DFT results

Q: What does DFT (r2SCAN) give for GaNbRu3Ti (Amm2) (ε_[001] = -3%, uniaxial)?
A: The length of lattice vector a is 3.142 Å, the lattice constant b is 4.364 Å, the cell parameter along the c axis is 12.61 Å, the volumetric mass density is 9.871 g/cm3, the average nearest-neighbor distance is 2.600 Å and the minimum distance from Nb to its nearest neighbors is 2.597 Å.